Simulation summary

cubic columbium (Nb) in Im3̄m, rhenium–vacancy pair, in the lowest form on its migration path
functional: RPBE
remark: the same calculation in PBEsol missed its lab check
relaxation volume: -12.0 Å³